Computed values

Bi2S3, ultrathin sheet, +1.2% equibiaxial in-plane strain by rSCAN -> computed smallest direct gap 1.698 eV
FeGeSi (space group Ima2), spins antiparallel between neighbouring (110) planes by GGA-PBE -> largest spin moment on one atom 0.003 μB
GeSi9 (space group I-4m2) by PW91 -> volume 21.0 Å³/atom
WS2 (space group P63/mmc), under biaxial strain of +2% in the (0001) plane by rSCAN -> computed band gap 0.86 eV; vs experiment: unstrained WS2 (P63/mmc): band gap 1.4 eV (indirect, bulk)
ordered PbSi0.5Ge1.5 (space group Cm) by GGA-PBE -> bulk modulus 44 GPa
ordered Zr0.5Ti0.5Cr2 (space group P-3m1) by GGA-PBE -> largest spin moment on one atom 0.000 μB
InN by HSE03 -> computed smallest direct gap 0.505 eV; vs experiment: band gap 0.69 eV (wurtzite, 298 K)
ordered Hf0.5Zr0.5O2 (space group Pc), under biaxial strain of -0.8% in the (001) plane by SCAN -> mean electron effective mass 1.83 m_e
GaAl2As3 (space group Imm2), +1% biaxial strain in the (001) plane by PET-MAD-S 1.6 (machine-learned potential) -> energy relative to the unstrained cell 1.470 meV/atom, mean in-plane stress, positive in tension 1.020 GPa
Sn2Si3C4Ge (space group R3m), at 3 GPa by optB88-vdW -> density of states within about 0.2 eV of the Fermi level 0.183 states/eV per atom
HfZrCrN3 (space group P3m1) by PET-OMat-S (machine-learned potential) -> formation energy -1.35 eV/atom
Cd3BeSe3Te (space group P3m1) by PET-OMAD-S (machine-learned potential) -> shear modulus (Hill average) 17.81 GPa, Young's modulus (Hill average) 47.98 GPa, elastic constant C11 72.32 GPa, elastic constant C12 40.39 GPa, elastic constant C13 36.13 GPa, elastic constant C33 103.7 GPa